DFT results

Q: What does HSEsol give for TiZr2SnS8 [C2/m] (remark: doubtful: it includes the strain energy of another functional's geometry)?
A: The energy relative to the composition-weighted average of TiSn3S8 and TiZr3S8 in their R-3m forms is 35.01 meV per atom.